Simulation summary

Within r²SCAN on r²SCAN+rVV10 geometries, a surface W atom (bonded to 10 W, and to 3 C of the adsorbate; 0.1 Å above the adsorbate-free surface's top heavy atom) beside intact adsorbed aniline on adsorbate-free W(110) (areal coverage of 0.88 per square nanometer) is found to have a ground-state partial charge on W from Bader analysis of 0.32 e and a QTAIM charge of W in the presence of the core hole, including the hole's charge of -0.28 e.